Simulation summary

According to transition-state theory on PBEsol with r²SCAN+rVV10's prefactor, a single W adatom on Si-substituted Cu(100) (Si in 1/4 of the top layer) (remark: not checked against measurements; the adatom is metastable, as it's lower once it enters or rearranges the surface; functionals disagree on its spin; the added element's arrangement is assumed) has a site-to-site jump frequency per path along the easiest direction at 25 °C of 2.7e-11 s⁻¹, a site-to-site jump frequency per path along the easiest direction at 100 °C of 1.2e-06 s⁻¹, a site-to-site jump frequency per path along the easiest direction at 250 °C of 0.25 s⁻¹ and a site-to-site jump frequency per path along the easiest direction at 400 °C of 220 s⁻¹.